DFT results

Compound, Symmetry, Case, Method, Result
marcasite-type FeSe2, Pnnm, -, PBEsol, hole effective mass (harmonic mean over directions) 0.645 m_0
PCoO3, P4mm, external pressure of 5 GPa, SCAN, DOS near EF (about ±0.2 eV) 0.070 states/eV per atom